Calculated properties

Compound	Space group	Method	Remark	Result
cubic NaBr (100)/cubic CsPbBr3 (100) heterointerface	-	r²SCAN+rVV10 with HSE06 band edges	-	VBO (NaBr relative to CsPbBr3) -2.09 eV; CBO (NaBr relative to CsPbBr3) 2.23 eV
Fe2TiHfSb2	P-4m2, #115	DFT (r2SCAN)	the magnetic order is undecided	total magnetic moment per atom 0.0 μB/atom
tetragonal MgF2 (100) on a tetragonal Ba2ZrO4 (001) substrate	-	r²SCAN+rVV10	-	work of separation per unit area 0.676 J m-2; d_min (film–substrate) 2.01 Å; interface dipole 2.89 eV
trigonal SnS2 (0001) on an orthorhombic Y3TaO7 (110) substrate	-	r²SCAN+rVV10	-	work of separation per unit area 0.499 J m-2; d_min (film–substrate) 2.91 Å; interface dipole -0.0417 eV